Calculated properties

FeCoPt4Ni4 in P4mm, (110) facet, slab thickness = 3.8 Å by EAM (force field) → surface energy 2.5 J/m²
chromium monosilicide in P4/nmm, (110) facet, slab thickness = 10.6 Å by SCAN+rVV10 (remark: doubtful: it includes the strain energy of another functional's geometry) → surface energy 2.2 J/m²
Na2YScSe4 in P2/m, neutral yttrium antisite on the sodium site (Y_Na) (site 1 of 2), vs. pure elements, 32 atoms/cell by r2SCAN+D3(BJ) → formation energy -0.3 eV
ScIn2N3 in P3m1, neutral In vacancy (site 2 of 2), 24-atom cell, from the pure elements by HSE06 → formation energy 6.2 eV